Compound & Symmetry & Case & Theory & Electron affinity χ [eV] \\
\hline
Sc2Ge2S5 & P-3m1 & sheet, 1 monolayer & rev-vdW-DF2 & 5.21 \\
wurtzite germanium carbide(10-10) surface & - & d_slab = 14.1 Å, hydrogen termination & DFT-PBE & 1.84 \\